Calculated properties

Q: What does rVV10 give for Sr₂ZnI₆ (#12)?
A: The wavenumber of the lowest-lying optical phonon at the Brillouin zone centre (negative if imaginary) is -68.83 cm-1.

Q: What does DFT (r2SCAN) give for MgCdZn₃S₅ (#160) (+2% uniaxial strain along [1-100])?
A: The wavenumber of the lowest-lying optical phonon at the Brillouin zone centre (negative if imaginary) is 35.72 cm-1.

Task: estimate the DFT (r2SCAN) result for Cd₆ZnSe₃Te₄ (#160).
Answer: wavenumber of the lowest-lying optical phonon at the Brillouin zone centre (negative if imaginary) 17.13 cm-1

Q: What does DFT-PBEsol give for MgSc₂Se₄ (#121)?
A: The wavenumber of the lowest-lying optical phonon at the Brillouin zone centre (negative if imaginary) is 59.28 cm-1, the ε_∞ (isotropic average) is 5.675, the zero-frequency electronic refractive index (directional average) is 2.382 and the birefringence (n_e − n_o) is -0.102.